r2SCAN+D3(BJ) predicts that CaMgBiCl in R-3m has an electron effective mass of 0.35 m_e. WC predicts that Sr₃NF₃ in No. 221 has an electron effective mass of 0.39 m_e. DFT (LDA) gives MgHgTe₂ in No. 31 an electron effective mass of 0.04 m_e. MS0 gives Mg₃BN₃ in No. 123 an electron effective mass of 0.30 m_e. AM05 predicts that Ba₂AlO₃Cl in No. 129 has an electron effective mass of 0.58 m_e. DFT-r2SCAN predicts that Mg₃PbSe₄ in No. 47 has an electron effective mass of 0.31 m_e. DFT-PBEsol gives Zn₂SnSe₄ in No. 82 an electron effective mass of 0.10 m_e. DFT-HSE06 predicts that Cs2I2S5O in Cm has an electron effective mass of 0.44 m_e. DFT-PBEsol gives MgCd2HgS4 in I-42m an electron effective mass of 0.14 m_e. r2SCAN+rVV10 predicts that SrBeSbH in No. 156 has an electron effective mass of 0.47 m_e. LDA+U predicts that Mg₃Mn₂HgTe₆ in No. 156 (remark: not the ground state) has an electron effective mass of 0.12 m_e. DFT-PBEsol gives V₂W₂O₁₁ in No. 166 an electron effective mass of 0.60 m_e. rVV10 predicts that ZrTeSe₂S₂ in No. 2 has an electron effective mass of 0.14 m_e. DFT-PBEsol predicts that CsRbH₂Te₂ in No. 6 has an electron effective mass of 0.44 m_e. DFT-PBEsol gives CuNbO₃ in No. 148 (remark: doubtful) an electron effective mass of 2.17 m_e. WC gives LiTaOsGe in No. 216 an electron effective mass of 0.36 m_e. DFT-r2SCAN predicts that NbCoPb in No. 216 has an electron effective mass of 1.33 m_e. mTASK predicts that Na₂HOCl in No. 11 has an electron effective mass of 0.52 m_e. DFT-PBEsol gives KNa₂RbAg₂Bi₂ in No. 6 an electron effective mass of 0.15 m_e. DFT (LDA) predicts that MgBeSe2 in I-42d has an electron effective mass of 0.38 m_e. DFT-r2SCAN predicts that CdZn2Se2Te in P3m1 has an electron effective mass of 0.09 m_e. DFT-r2SCAN predicts that Mg2Cd4ZnTe7 in R3m has an electron effective mass of 0.14 m_e. DFT-PBEsol predicts that AuAlS2 in I-42d has an electron effective mass of 0.14 m_e. DFT-r2SCAN predicts that Sr₂NF in No. 227 has an electron effective mass of 0.39 m_e.